First-principles data

InP, interstitial Ga diffusion, +1 charge state / DFT-r2SCAN / migration barrier (in all three dimensions) 1.09 eV